Computed values

Calculations on Ba4In2O7 in Cmcm with r²SCAN+rVV10 yield a pressure coefficient of the band gap dE_g/dP of 92.0 meV/GPa, a calculated volume deformation potential of the band gap aV of -4.96 eV, a calculated direct-gap volume deformation potential aV of -4.73 eV and a modulus of hydrostatic compression of 54.0 GPa.
With r2SCAN, we obtain for silver gallium sulfide in Pmn2_1 a pressure coefficient of the band gap dE_g/dP of 57.9 meV/GPa, a calculated volume deformation potential of the band gap aV of -3.34 eV, a calculated direct-gap volume deformation potential aV of -3.35 eV and a modulus of hydrostatic compression of 57.8 GPa. Measurements on AgGaS2 (I-42d) find a bulk modulus of 60 GPa (isothermal, static compression).
Calculations on SrAg2Se2 in R-3m with r2SCAN yield a pressure coefficient of the band gap dE_g/dP of 7.8 meV/GPa, a calculated volume deformation potential of the band gap aV of -0.40 eV, a calculated direct-gap volume deformation potential aV of -0.40 eV and a modulus of hydrostatic compression of 51.6 GPa.
With r2SCAN, we obtain for NH4Zn4(NH3)(PO4)3 in P-1 a pressure coefficient of the band gap dE_g/dP of 65.7 meV/GPa, a calculated volume deformation potential of the band gap aV of -2.29 eV, a calculated direct-gap volume deformation potential aV of -2.74 eV and a modulus of hydrostatic compression of 34.9 GPa.
Calculations on MnGa2WO8 in Cmmm with r²SCAN+U yield a pressure coefficient of the band gap dE_g/dP of 9.0 meV/GPa, a calculated volume deformation potential of the band gap aV of -1.76 eV, a calculated direct-gap volume deformation potential aV of -1.76 eV, a logarithmic volume derivative of the magnetic moment of 0.43 and a modulus of hydrostatic compression of 194 GPa.
Calculations on ZnAl2Se3S in P1 with r2SCAN yield a pressure coefficient of the band gap dE_g/dP of 107 meV/GPa, a calculated volume deformation potential of the band gap aV of -4.97 eV and a modulus of hydrostatic compression of 46.4 GPa.
With r²SCAN+U, we obtain for ScMoO4 in Pbcn a pressure coefficient of the band gap dE_g/dP of -11.8 meV/GPa, a calculated volume deformation potential of the band gap aV of 2.17 eV, a calculated direct-gap volume deformation potential aV of 1.01 eV, a logarithmic volume derivative of the magnetic moment of 0.32 and a modulus of hydrostatic compression of 184 GPa.
Calculations on C8H40N4O16P4 in P2_1/c with r²SCAN+rVV10 yield a pressure coefficient of the band gap dE_g/dP of 209 meV/GPa, a calculated volume deformation potential of the band gap aV of -4.51 eV, a calculated direct-gap volume deformation potential aV of -4.88 eV and a modulus of hydrostatic compression of 21.5 GPa.
With r2SCAN, we obtain for Ba7Pt(BO3)6 in R-3 a pressure coefficient of the band gap dE_g/dP of 24.4 meV/GPa, a calculated volume deformation potential of the band gap aV of -1.71 eV, a calculated direct-gap volume deformation potential aV of -1.80 eV and a modulus of hydrostatic compression of 70.2 GPa.
Calculations on C7H7CuINO2 in P2_1/c with r²SCAN+rVV10 yield a pressure coefficient of the band gap dE_g/dP of -121 meV/GPa, a calculated volume deformation potential of the band gap aV of 1.63 eV, a calculated direct-gap volume deformation potential aV of 1.63 eV and a modulus of hydrostatic compression of 13.4 GPa.
Calculations on Ag2PdF6 in P42/mnm with r2SCAN yield a pressure coefficient of the band gap dE_g/dP of -31.9 meV/GPa, a calculated volume deformation potential of the band gap aV of 1.88 eV, a calculated direct-gap volume deformation potential aV of 1.66 eV and a modulus of hydrostatic compression of 59.1 GPa.
Calculations on LaMgGeBr in R-3m with r²SCAN+rVV10 yield a pressure coefficient of the band gap dE_g/dP of -42.4 meV/GPa, a calculated volume deformation potential of the band gap aV of 1.18 eV, a calculated direct-gap volume deformation potential aV of 1.05 eV and a modulus of hydrostatic compression of 27.7 GPa.
With r²SCAN+U, we obtain for potassium nickel trichloride in P6_3cm a pressure coefficient of the band gap dE_g/dP of -29.9 meV/GPa, a calculated volume deformation potential of the band gap aV of 0.62 eV, a calculated direct-gap volume deformation potential aV of 0.69 eV, a logarithmic volume derivative of the magnetic moment of 0.04 and a modulus of hydrostatic compression of 20.9 GPa.
With r2SCAN, we obtain for Ca2YBiO6 in R3 a pressure coefficient of the band gap dE_g/dP of 52.3 meV/GPa, a calculated volume deformation potential of the band gap aV of -6.59 eV, a calculated direct-gap volume deformation potential aV of -7.05 eV and a modulus of hydrostatic compression of 126 GPa.
With r2SCAN, we obtain for CsCuF4 in I4/mcm a pressure coefficient of the band gap dE_g/dP of -34.1 meV/GPa, a calculated volume deformation potential of the band gap aV of 0.49 eV, a calculated direct-gap volume deformation potential aV of 0.18 eV and a modulus of hydrostatic compression of 14.4 GPa.
With r²SCAN+U, we obtain for CoAuF5 in C2/c a pressure coefficient of the band gap dE_g/dP of -3.4 meV/GPa, a calculated volume deformation potential of the band gap aV of 0.11 eV, a calculated direct-gap volume deformation potential aV of -0.13 eV, a logarithmic volume derivative of the magnetic moment of -0.02 and a modulus of hydrostatic compression of 32.5 GPa.